At the harmonic transition-state theory on r2SCAN+rVV10//rev-vdW-DF2 level, the reaction SiI2CH3* → CH3* + SiI2* on Si-terminated Mo5Si3(110) (remark: the same calculation in rev-vdW-DF2 missed its lab check on barriers) shows a log10 of the forward rate constant in s⁻¹ at 200 °C of 0.4, a log10 of the forward rate constant in s⁻¹ at 300 °C of 2.5, a log10 of the forward rate constant in s⁻¹ at 400 °C of 4.1 and a 300 °C reverse rate constant per site at unit coverages, log10(k/s⁻¹) of 0.1.
At the optB88-vdW//rev-vdW-DF2 level, Al(N(CH3)2)3 adsorbed on Al-terminated θ-CuAl2(001) precovered with 3.8 N(CH3)2 per nm² (1.83 nm² cell) (remark: a rough estimate, and no saddle) shows an energy for the molecule to squeeze through the adlayer, with the gas-phase molecule as zero of 0.36 eV.
According to r2SCAN+rVV10, the etch step H(g) → H (on the site's own C), with the surface's Si-C (the named bond) parted, which frees CH4 (the first reaction of H• near the C-Si back bond of (*Si)CH3; once the site has reacted with 2 H2) on 4H-SiC(000-1) with a monolayer of H (one on each outermost C atom) (0.98 nm² cell) (remark: on the hexagonally stacked one of this polytype's two terraces) has a slab HOMO energy vs. vacuum before the reaction step of -4.30 eV, an energy of the lowest unoccupied state of the initial slab, referenced to vacuum of -1.42 eV and a change in outward dipole moment per cell from the initial surface to the transition state of -0.31 e Å.
According to r2SCAN+rVV10, a 3-atom In cluster on bare TiC(100) (lowest form found, unreacted with the surface) (remark: this method missed its lab check) has a cluster binding energy per atom vs. separated adatoms on the surface (positive = bound) of 0.20 eV, a single-atom removal energy, referenced to an isolated adatom on the surface of 0.52 eV and a cluster binding energy per atom with respect to atoms in vacuum (> 0 if bound) of 2.50 eV.
At the LAK on r2SCAN geometries level, an O atom (bonded to 2 In and 2 Zn; 3.55 Å from the defect) at an O vacancy (charge +2; the missing O was bonded to 2 In and 2 Zn; nearest metals In at 2.4 Å, In at 2.4 Å, Zn at 2.5 Å, Zn at 2.5 Å and Zn at 2.8 Å) in amorphous indium zinc oxide with an atomic In:Zn ratio of 1:2 (remark: such values missed their lab check; a learned potential made the glass; includes a lasting rearrangement of the glass) shows a ¹⁷O C_Q of -2.22 MHz.
At the r2SCAN+rVV10 level, a 4-atom Pd cluster on Si(111), with one CH3 on each top Si atom (lowest form found, unreacted with the surface) (remark: this method missed its lab check; an atom lies within the surface; the lowest form lies wholly beneath the top layer; rests on an intact structure that is metastable against reacting with the surface; the flat form isn't level) shows an energy required to break up into separate 2- and 2-atom clusters on the surface of 1.03 eV.
At the optB88-vdW//rev-vdW-DF2 level, the surface dissociation step CCHNH* + * → CCHN* + H* on Co/Si-terminated CoSi2(110) (remark: the same calculation in rev-vdW-DF2 missed its lab check) shows a barrier height from the adsorbed reactant to the transition state of 1.22 eV.
At the r2SCAN ΔSCF on r2SCAN+rVV10 geometries level, a surface O atom (bonded to H and 2 Hf, and to W of the adsorbate; donating an H bond to O; 0.5 Å below the adsorbate-free surface's top heavy atom) beside the adsorbed product of the step W(CO)6 → W(CO)5* + CO on hydroxylated monoclinic HfO2(-111), with 2.3 terminal OH and 2.3 bridging OH per nm² (coverage 0.76 per nm²) (remark: its lab check passed, but had no case like this; the product may have lower forms) shows a BE(O 1s) relative to E_vac of the surface prior to adsorption (single-line experimental calibration) of 536.62 eV, an O 1s CLS relative to the substrate component of 1.42 eV, an initial-state part of BE(O 1s) − BE(substrate O 1s) of 0.96 eV and a screening component of the substrate-referenced oxygen 1s binding-energy shift of 0.46 eV.
According to DFT-r2SCAN, a Ga atom (bonded to 4 O; 3.69 Å from the defect) at an O vacancy (charge +2; the missing O was bonded to 1 In and 2 Ga; nearest metals Ga at 2.1 Å, Ga at 2.2 Å, In at 2.9 Å, In at 3.3 Å and Ga at 3.4 Å) in amorphous In-Ga oxide (In:Ga = 1:2) (remark: such values missed their lab check; a learned potential made the glass) has a gallium-71 quadrupolar coupling C_Q of 16.0 MHz and an asymmetry parameter of the nuclear quadrupole interaction of 0.46.
According to rev-vdW-DF2, adsorbed CH3NC on Al/Ru-terminated RuAl(110) has a q_ads (Bader) of -0.52 e, a ΔΦ upon adsorption (1 adsorbate per 1.01 nm²) of -0.63 eV and a highest harmonic wavenumber of the adsorbate of 3016 cm^-1.
According to r2SCAN+rVV10, an unsupported 6-cation-layer slab model of the rutile (P42/mnm) GeO2 (101) surface (2×1 cell, with 1 × (O replaced by 2 Cl) on each face per 46 Å² cell) (remark: not checked against measurements) has an eff. coordination no., cation layer 1 from the higher-vacuum-level side of 4.4, an eff. coordination no., cation layer 2 from the higher-vacuum-level side of 6.0, an eff. coordination no., cation layer 3 from the higher-vacuum-level side of 6.0, an eff. coordination no., cation layer 4 from the higher-vacuum-level side of 6.0, an eff. coordination no., cation layer 5 from the higher-vacuum-level side of 6.0 and an eff. coordination no., cation layer 6 from the higher-vacuum-level side of 4.6.
According to DD-r2SCAN + one-dimensional multiphonon theory with HSE06 coupling, a Bi-for-Zr substitution (BiZr) in monoclinic ZrO2 (P2_1/c, monoclinic) (net spin 0 μB at charge +1 and 1 μB at charge 0) (remark: one charge is never the lowest (negative U); from an extrapolated curve; other routes probably dominate; such values missed their lab check badly, and real capture can be far faster) has a direct multiphonon electron capture cross-section at 300 K, charge state +1 of 1.2e-22 cm².